Computed values

Mg₃Ir₂CuIn₃ in P-62m, no. 189, (10-10) surface, 6.6 Å thin film | HSE06 | calculated bandgap 0.00 eV
BaMnN₃, film with its surfaces parallel to the (100) planes, roughly 8 angstroms thick, using the ordered phase's crystallographic axes, outermost manganese atoms replaced by rhenium | HSE06 | calculated bandgap 0.00 eV
HgZnSeTe in P3m1, no. 156 | HISS | calculated bandgap 0.42 eV
Ge₂Si₃ in C2/c, no. 15, (001) surface, H-capped slab of thickness 9.3 Å | PBEsol | calculated bandgap 1.26 eV